First-principles data

| Formula | Symmetry | Case | Theory | Remark | Result |
|---|---|---|---|---|---|
| amorphous In-Ga-Zn oxide (In:Ga:Zn = 5:1:6) | - | Zn atom (bonded to 4 O and 1 H; to 5 O without the defect; 1.68 Å from the defect) at an O vacancy holding one H (charge -1; as H on metal; the missing O was bonded to 2 In and 2 Zn; nearest metals In at 1.6 Å, In at 1.9 Å, In at 2.5 Å, Zn at 2.5 Å and Zn at 2.8 Å) | LAK on r²SCAN geometries | such values missed their lab check; a learned potential made the glass; it may ionize in a larger cell; metals trap two of the electrons, and in HSE06 such forms are almost never as stable as charge +1; includes a lasting rearrangement of the glass | ⁶⁷Zn quadrupolar coupling constant C_Q 12.5 MHz |
| amorphous-phase SrTiO₃ | - | reaction Sr-O + H2O → Sr-OH + H-O of one molecule with one Sr-O bond, attack at Sr in 7-fold O coordination, breaking a typical 2.59 Å bond to O, which has 1 Ti and 3 Sr nearest neighbors and bond angles of 106°, 110° and 118° with that bond | transition-state theory on r²SCAN+rVV10 | not checked against measurements; a learned potential made the glass; other bonds change too; may be several orders of magnitude too high; the search is unsure in glasses with a metal; the attacked bond doesn't fully break; no tunnelling or back reaction | log10(k/s⁻¹) at 25 °C, with the molecule already next to the bond 8.3; reaction rate per bond at 25 °C in equilibrium with a gas reservoir at 1 bar (log10 of the value in s⁻¹) 3.5 |
| TiAl | P4/mmm, tetragonal | freestanding 0.46-nm-thick (111)-oriented thin film, hkl in the 4-atom cell basis, number of atomic layers = 2 | RPBE on rescaled r²SCAN geometries | this method missed its lab check on elements' work functions | WF 4.16 eV |
| tetragonal Hf₀.₅Zr₀.₅O₂ in P42/nmc with Al at 6.25% and Y at 6.25% of the cation sites and O vacancies at 3.12% of the O sites for charge neutrality | - | zero pressure, one Hf₁₄Zr₁₄Al₂Y₂O₆₂ SQS | HSE06 on r²SCAN+rVV10 geometries | not checked against measurements; the tetragonal cell is distorted, and is tetragonal only on average | theoretical band gap E_g (counting any defect levels) 5.61 eV |
| N on O's site in amorphous InGaZnO4 | - | at an O site originally bonded to Zn at 1.91 Å, In at 2.09 Å, In at 2.18 Å, In at 2.27 Å | r²SCAN | a learned potential made the glass; not checked against measurements, and a related check on crystals missed; a single hole may be bound too weakly; one site in one model; the holes would rather be in the valence band | effective correlation energy U 0.85 eV |
| Al/Ir-terminated IrAl(110) surface with adsorbed CpAl(CH₃CH(CH₂)CH₃)2 | - | - | rev-vdW-DF2 | - | nearest surface Ir distance from adsorbate Al 2.47 Å; shortest adsorbate-surface Al-Al bond length 2.60 Å; nearest surface Ir distance from adsorbate C 2.21 Å; nearest surface Al distance from adsorbate C 2.32 Å; longest Al-C bond length in the adsorbate 2.51 Å; longest C-C bond length in the adsorbate 1.54 Å |
| clean NiAl(110) | - | surface Al atom (bonded to 6 Ni and 3 Al, and to Cl of the adsorbate; 0.1 Å above the adsorbate-free surface's top heavy atom; one of 4 alike) beside intact adsorbed ZrCl4, adsorbed at a surface density of 1.08 × 10¹⁴ per cm² | RPBE ΔSCF on r²SCAN+rVV10 geometries | its lab check passed, but had no case like this | E_B(Al 2p3/2) − E_B(substrate Al 2p3/2) 0.35 eV |
| pair of neutral Sb and Pb atoms in vacuum | - | collision treated classically, repulsive wall only, lowest state found, as a function of relative translational energy | scalar-relativistic ωB97M-V | not checked against measurements | σ_MT(E = 100 eV) 5.98 Å²; σ_MT(E = 300 eV) 3.98 Å²; σ_MT(E = 1000 eV) 2.33 Å²; σ_MT(E = 3000 eV) 1.30 Å² |
| Ru(η5-C5H5)2 adsorbed on clean W(110) | - | coverage 0.88 × 10¹⁴ cm⁻², molecular state | rev-vdW-DF2 | the same calculation in r2SCAN+rVV10 missed its lab check; partly dissociated, with a bond stretched by over 18% | adsorption energy (negative if bound) -2.64 eV |
| H interstitial in an amorphous Ga-Zn mixed oxide (Ga:Zn = 2:1 by moles of metal) | - | in charge state -1, bonded as H–O(Zn)3 with O–Zn distances 1.95, 2.04, 2.08 Å, next O 1.71 Å from H | r²SCAN | a learned potential made the glass; this method's wavenumbers just missed their lab check | harmonic O–H stretch wavenumber 3140 1/cm; oxygen–hydrogen bond length 0.995 Å; Bader charge on H 0.63 e |
| aqueous reaction with reactants Si(NH₂)₂(OSiH₃)(NHSiH₃) and H₂O and products SiH₃(NH₂) and Si(OH)(NH₂)₂(OSiH₃) | - | in pure water, 1 M undissociated molecules, continuum solvation only | LC-ωPBE-D3(BJ)/SMD//B3LYP-D4 | checked against only a few measurements | Gibbs free energy change for the reaction at 25 °C -31.8 kJ/mol |
| N dopant at the O site of amorphous In-Ga-O with cation ratio In:Ga = 3:1 | - | O site originally coordinated by Ga (1.82 Å) and two In (2.23 and 2.24 Å) | HISS | a learned potential made the glass; not checked against measurements, and a related check on crystals missed; a single hole may be bound too weakly; one site in one model | effective correlation energy U 0.18 eV |
| monoclinic HfO₂ | P2₁/c, monoclinic | Mo-on-Hf substitution, charge -1, spin 3/2, about C1 symmetry, nucleus: Hf with 7 O at 2.05 to 2.26 Å, 3.38 Å from the atom with the most spin | DD-PBE0 on HSE06 geometries | - | net unpaired spin inside the atomic Voronoi polyhedron 0.003 electrons |
| amorphous In-Ga-Zn-O (In:Ga:Zn = 1:1:2) | - | Zn atom (bonded to 6 O; to 5 O without the defect; 2.51 Å from the defect) at interstitial H (charge -1; as a hydroxyl; nearest metals Zn at 2.5 Å, Zn at 2.5 Å, Zn at 2.6 Å, Ga at 2.7 Å and In at 2.8 Å) | HSE06 on r²SCAN geometries | such values missed their lab check; a learned potential made the glass; metals trap two of the electrons, and in HSE06 such forms are almost never as stable as charge +1; includes a lasting rearrangement of the glass | ⁶⁷Zn quadrupolar coupling constant C_Q 19.6 MHz |
| rhombohedral YOF | - | Ru-on-Y substitution | r²SCAN | the spin is unsure | number of unpaired electrons per defect of charge -3 0.0; m_loc(Ru), q = +3, PAW-sphere projection 1.27 Bohr magnetons; m_loc(Ru), q = +2, PAW-sphere projection 0.72 Bohr magnetons; m_loc(Ru), q = 0, PAW-sphere projection 2.40 Bohr magnetons; m_loc(Ru), q = -1, PAW-sphere projection 1.69 Bohr magnetons; m_loc(Ru), q = -2, PAW-sphere projection 0.92 Bohr magnetons |
| hydroxylated (111)-oriented slab of bixbyite In₂O₃ with 3.4 bridged OH groups per nm² | - | surface O atom (bonded to H and 2 In; level with the surface's top heavy atom; one of 3 alike) | r²SCAN on r²SCAN+rVV10 geometries | - | Bader atomic charge q(O) in the electronic ground state -1.31 e; QTAIM charge of O in the presence of the core hole, including the hole's charge -0.82 e |
| α-GeTe | R3m | interstitial Ni, with the pure elements as reservoirs | HSE06 | a lower state may be missing; a hybrid suits this metal reservoir poorly; not checked against measurements | energy of defect formation with the Fermi level at the gap centre 0.56 eV; equilibrium charge state for a mid-gap Fermi level 0.00 e; defect formation energy at the valence band maximum (q = +1) 0.28 eV; defect formation energy at the valence band maximum (q = 0) 0.56 eV |
| solid Hf(C8H14NO2)2(OtBu)2 (C8H14NO2 has SMILES CC1(C)COC(C(C)(C)[O-])=N1) | - | molecular crystal in the P21/c structure, primitive cell of 4 formula units | rev-vdW-DF2 | this method missed its lab check on differences between like compounds; this functional's sublimation energies depend on the pseudopotentials | vibrationless sublimation energy Δ_subE at 0 K 136.7 kJ/mol; latent heat of sublimation at 298 K, estimated by subtracting 2RT from the static energy 131.8 kJ/mol; intermolecular cohesive energy (molecules fixed in their crystal conformation) 141.7 kJ/mol; conformational energy change from the in-crystal to the relaxed gas-phase geometry -5.0 kJ/mol |
| 4H-SiC | - | In-on-Si substitution, 4H phase, 1×10²⁰ cm⁻³ defects on Si h sites, charge state -1, at 300 K, within the RTA, without free-carrier scattering | r²SCAN + T-matrix and Boltzmann transport | this method missed its lab check on dopants that give free carriers; the defect's scattering is probably a little low | phonon frequency f_50 at 50% of the accumulated κ_ph 2.6 THz; phonon mean free path Λ corresponding to a normalized cumulative thermal conductivity of 50% 910 nm |
| pair of neutral Si and Kr atoms in vacuum | - | lowest-energy state found, separate α and β spatial orbitals | scalar-relativistic CCSD(T) | unlike r2SCAN's | N_α − N_β at R = 0.6 Å 2; N_α − N_β at R = 0.7 Å 2 |
| bare Al(100) following hydrogen adsorption, 18.9 × 10¹⁴ cm⁻² H added | - | A = 1.27 nm² per surface cell | RPBE//r²SCAN+rVV10 | r2SCAN+rVV10 missed its lab check on level shifts | surface work function 4.09 eV; Φ(modified) − Φ(unmodified) -0.15 eV |
| pair of neutral B and Pb atoms in vacuum | - | most stable electronic state found, E = 0 for the dissociated atoms | scalar-relativistic LDA | not checked against measurements; lacks spin-orbit coupling, which matters here | pair interaction energy at an interatomic distance of 1.4 Å 7.332 eV; pair interaction energy at an interatomic distance of 1.5 Å 3.476 eV; pair interaction energy at an interatomic distance of 1.6 Å 0.926 eV; pair interaction energy at an interatomic distance of 1.8 Å -1.723 eV; pair interaction energy at an interatomic distance of 2 Å -3.020 eV |
| amorphous Ta₂O₅ surface with an OH density of 4.7 nm⁻² | - | reaction O-H* + Ru(tmm)(CO)3 → O-Ru(CO)3(tmm·H)* (Ru(tmm)(CO)3 = tricarbonyl(trimethylenemethane)ruthenium) at a full inhibitor layer of (dimethylamino)trimethylsilane (bound by SiMe3(NMe2) + H* → SiC3H9* + C2H7N; 3.9 per nm²), 10 Pa gas pressure, 1.27 nm² cell | transition-state theory on r²SCAN+rVV10 | not checked against measurements; a structure isn't fully relaxed; from a constrained structure, not a true saddle; one patch of a glass that a learned potential made; the final products' energy is unknown; the slab has a lower form; with estimated vibrations | log10 of the net rate per site in s⁻¹ at 150 °C, ignoring competing reactions -67.7; log10 of the net rate per site in s⁻¹ at 250 °C, ignoring competing reactions -54.9; log10 of the net rate per site in s⁻¹ at 350 °C, ignoring competing reactions -46.2 |
| initially bare wurtzite ZnO(10-10), after adsorbing 4.5 HBr per nm² | - | 1.34 nm² cell | r²SCAN+rVV10 | - | E_v of the slab's upper half relative to E_vac -7.30 eV; vacuum-referenced CBM projected on the upper half of the slab -5.61 eV |
| polar orthorhombic (Pca21) Hf0.5Zr0.5O2 with Ti on 6.25% of the cation sites | - | (001) film at -2% biaxial strain, one quasi-random Hf15Zr15Ti2O64 cell | LDA | not checked against measurements | average clamped static dielectric constant 22.8; static relative permittivity ε_r along the film normal at constant strain 23.5; mean high-frequency relative permittivity 5.49; static dielectric tensor component ε_11 at fixed strain, with 1 along the long axis a 20.1; static relative permittivity ε_r along the b axis at constant strain 24.6; static dielectric tensor component ε_33 at fixed strain, with 3 along the polar axis c 23.5 |
| gas-phase dissociative electron attachment e⁻ + ZnEt(OMe) → ZnEt⁻ + OCH3 | - | - | CCSD(T)//ωB97X-D3(BJ) | not checked against measurements | reaction threshold energy from thermochemistry at 0 K 3.01 eV |
| removal of NiPr₂ from gaseous SiF₃(NiPr₂) to leave SiF₃ | - | - | PBE0-D3(BJ)//ωB97X-D3(BJ) | not checked against measurements | bond dissociation energy at 0 K 4.30 eV |
| ligand redistribution MoF₅(g) + Al(CH₃)₃(g) → Mo(CH₃)F₄(g) + Al(CH₃)₂F(g) | - | - | r²SCAN-D4//ωB97X-D3(BJ) | not checked against measurements | ΔH of reaction at 298 K -112.8 kJ/mol |
| Si substituting for Al at the metastable form of the coincidence interface of RuAl(110) with O-terminated α-quartz SiO2(0001) | - | substitution at the most open Al site, coverage one solute per 1.26 nm², 10 and 6 surface cells matched, relative rotation 0°, SiO₂ strained 1.1% and -1% | r²SCAN | not checked against measurements; an idealized interface, with no sites tried inside the SiO2; the partner has distorted; the clean interface may be only metastable; may not be fully relaxed; the host has moments that may be an artifact; the interface was relaxed in a higher electronic state | solute binding energy relative to a substitutional site in bulk RuAl, negative if bound 0.19 eV |
| Al3Sc | - | open step along [11-2] on the (111) surface, L12 structure, unreconstructed, one layer high, from the vicinal (132) surface with terraces 5.8 Å wide, lowest-energy edge termination in PBEsol at midway chemical potentials, whose least coordinated atom is Sc with 6 neighbours, with 0.33 more Sc atoms per period than the crystal and its terraces would have, for the Al atom with 9 neighbours within 3.46 Å | PBEsol | - | z − z_bulk (z along the outward normal of the vicinal surface) 0.13 Å; mean signed deviation of bond lengths from their bulk values 0.3 % |
| otherwise H-terminated Si(110) | - | band of the Ge-H stretch of GeH bonded to Ge and two Si (one mode per cell) at the reacting site after the step SiH4(g) → SiH3* + H* (at two bonded surface atoms (bare Ge and bare Ge)), A_cell = 1.3 nm² | rev-vdW-DF2 | not checked against measurements; the product may have lower forms | surface-normal component of the infrared intensity per cell 12 km/mol |
| nonpolar orthorhombic Pbcn polymorph of HfO₂ at an Ce cation fraction of 6.25% | - | zero pressure, one Hf₃₀Ce₂O₆₄ SQS | r²SCAN | not checked against measurements | total energy difference with respect to the polar Pca2_1 polymorph 22.8 meV per formula unit |